DFT results

defect chalcopyrite mercury thiogallate in I-4, tetragonal by GW (G₀W₀@PBE) → calculated bandgap energy 2.69 eV [expt.: band gap = 2.84 eV (single crystal, photoelectric measurements)]